crystal & space group & system & functional & remark & result \\
\hline
monoclinic ZnPdO₃ (1 0 1̄) & No. 12 & - & r2SCAN+rVV10 & may be polar & surface energy 1.12 J/m² \\
monoclinic Zn₃Be₂S₅ & No. 8 & bands: hse06, direction: fastest, kelvin: 300, field: 100, length: 50 & ensemble Monte Carlo (on r2SCAN's valleys corrected by HSE06) & - & electron mobility along the field by Monte Carlo 260 cm²/(V s) \\
triclinic LiMoOCl₂F₃ & No. 2 & - & rev-vdW-DF2 & - & density 2.90 g/cm³ \\
cubic ScTaRu₂ & No. 225 & - & r2SCAN & - & formation energy -0.68 eV per atom \\
scheelite-type PbWO4 & I41/a & temperature: 900, bands: hse06, carriers: electrons, doping: 19 & perturbation theory (r2SCAN) & - & electronic permittivity, as AMSET was given it 4.6 \\
hexagonal BaPtBi & No. 187 & - & r2SCAN+rVV10 & - & shear modulus 20 GPa; Young's modulus 54 GPa \\
LaZn2Al2 & I4/mmm & no spin & r2SCAN & - & density 5.35 g/cm³; cohesive energy 3.26 eV/atom; states at Fermi level 0.288 per eV per atom \\
rhombohedral SrZnSbF & No. 166 & - & r2SCAN & - & formation energy -1.91 eV per atom \\
monoclinic ordered Ca₃Al₂Sb₃.₇₅As₀.₂₅ & No. 6 & - & r2SCAN & - & formation energy -0.85 eV per atom \\
cubic AgPbBi₃Te₃ (2 1 1) & No. 221 & - & r2SCAN+rVV10 & perhaps lowered by a distortion & surface energy 0.39 J/m² \\
SnGeTe2 & R3m & temperature: 300 & r2SCAN+rVV10 & - & lattice thermal conductivity along c at 300 K by the Boltzmann equation in r2SCAN 1.39 W/(m K) \\
Nb2VO4 & Pnnm & - & r2SCAN+U & - & density 6.20 g/cm³ \\
rhombohedral Ca₄PtO₆ & No. 167 & - & r2SCAN & - & formation energy -2.58 eV per atom \\
rock-salt scandium monoselenide & - & - & isotropic Eliashberg theory in r2SCAN & - & superconducting temperature by isotropic Eliashberg theory 10.1 K \\
monoclinic ordered CdSb₀.₇₅As₀.₂₅ & No. 4 & - & r2SCAN+rVV10 & - & shear modulus 23 GPa; Young's modulus 59 GPa \\
orthorhombic ordered Pd₂OBr₀.₅Cl₁.₅ & No. 44 & - & r2SCAN & - & net magnetic moment 0.00 μB per atom \\
orthorhombic BaAg₂Se₂ & No. 62 & - & HSE06+D3 & - & theoretical band gap 1.19 eV \\
NiAs-type magnesium sulfide & No. 194 & bands: hse06, direction: fastest, kelvin: 600, field: 100, length: 50 & ensemble Monte Carlo (on r2SCAN's valleys corrected by HSE06) & with couplings borrowed from higher states & maximum drift velocity of electrons at 600 K 0.98 10⁷ cm/s; field at which electrons reach 90% of their maximum velocity at 600 K 340 kV/cm; fall of the electrons' velocity between the field of its maximum and twice that field at 600 K 20 %; drift velocity of electrons at 100 kV/cm and 600 K 0.34 10⁷ cm/s; mean energy of electrons at 100 kV/cm and 600 K 0.118 eV; mean velocity of electrons over their first 50 nm at 100 kV/cm and 600 K 0.33 10⁷ cm/s \\
orthorhombic Ra₈Hg₄Sn₃Bi (0 0 1) & No. 25 & - & r2SCAN & - & surface energy 0.28 J/m² \\
tetragonal Pd₂AuCd & No. 123 & - & r2SCAN & - & net magnetic moment 0.00 μB per atom \\
orthorhombic Ba₃Be₄Si₄B₄O₂₁ & No. 31 & - & r2SCAN & - & volume 10.3 Å³ per atom \\
MgSnVO3F3 & P21/c & - & HSE06 & without scattering by spins & lattice thermal conductivity along a at 300 K by the Boltzmann equation in HSE06 7.45 W/(m K); lattice thermal conductivity along b at 300 K by the Boltzmann equation in HSE06 9.54 W/(m K); lattice thermal conductivity along c at 300 K by the Boltzmann equation in HSE06 11.32 W/(m K); mean lattice thermal conductivity with one isotope of each element at 300 K by the Boltzmann equation in HSE06 9.57 W/(m K); lattice thermal conductivity in its best direction at 300 K by the Boltzmann equation in HSE06 11.52 W/(m K) \\
orthorhombic AuScS₂ & No. 62 & - & r2SCANh & - & formation energy -1.39 eV per atom \\
monoclinic strontium gallate & No. 14 & - & HSE06 & - & net magnetic moment 0.00 μB per atom \\